We ran PBEsol on a (100) film of Sc2Zn2Sn (thickness ≈ 10 Å, indices referred to the ordered cell, Lu substituted for the outermost Sc) and found that its work function is 3.5 eV.
When a (100)-oriented FeCoPt4Ni2 surface in I4/mmm, tetragonal (film thickness 9.5 Å) is calculated with PBEsol, the work function is 5.3 eV.